{"compound": "sphalerite (ZnS)", "system": "silver substitutional on zinc (Ag_Zn)", "method": "DFT-r2SCAN", "distance between Ag and its nearest neighbor S in the 0 charge state [Å]": 2.44, "displacement of Ag from the lattice site in charge state 0 [Å]": 0.01, "distance between Ag and its nearest neighbor S in the -1 charge state [Å]": 2.46, "displacement of Ag from the lattice site in charge state -1 [Å]": 0.07}